We ran r2SCAN on a Heᵢ center in Mg₄Ta₆GeC₈ in P2/m and found that its Eb of one added He atom is -0.46 eV, its ΔV_rel(He_i) is 2.9 Å3 and its change in the cell's net magnetic moment due to a single helium interstitial is 0.00 Bohr magnetons.
When a Heᵢ center in Sc₂Ni₉Ir in P6̄m2 is calculated with r2SCAN, the Eb of one added He atom is -1.61 eV, the ΔV_rel(He_i) is 3.7 Å3 and the change in the cell's net magnetic moment due to a single helium interstitial is 0.12 Bohr magnetons.
We ran r2SCAN on a Heᵢ center in ordered K₀.₅Na₀.₅LaVO₄ in P4mm and found that its Eb of one added He atom is -0.37 eV, its ΔV_rel(He_i) is 5.4 Å3 and its change in the cell's net magnetic moment due to a single helium interstitial is 0.00 Bohr magnetons.
When a Heᵢ center in Nb₃S₄ in P6₃/m is calculated with r2SCAN, the Eb of one added He atom is -0.02 eV, the ΔV_rel(He_i) is -0.9 Å3 and the change in the cell's net magnetic moment due to a single helium interstitial is 0.00 Bohr magnetons.
When interstitial He in Lu6MgPt7 in R-3 is calculated with MS2 (remark: in a cell of 14 atoms), the Eb of one added He atom is -2.22 eV and the ΔV_rel(He_i) is 8.8 Å3.
We ran r2SCAN on a Heᵢ center in Sc₅Pd₄Pt₅ZnSn₄ in I4̄ (remark: in a cell of 19 atoms) and found that its Eb of one added He atom is -0.97 eV and its ΔV_rel(He_i) is 3.3 Å3.
When a Heᵢ center in diniobium pentoxide in Pnma is calculated with r2SCAN, the Eb of one added He atom is -0.43 eV, the ΔV_rel(He_i) is 2.8 Å3 and the change in the cell's net magnetic moment due to a single helium interstitial is 0.00 Bohr magnetons.
When a Heᵢ center in Sc₅Pd₉ZnSn₄ in I4̄ is calculated with r2SCAN (remark: in a cell of 19 atoms), the Eb of one added He atom is -1.08 eV and the ΔV_rel(He_i) is 4.0 Å3.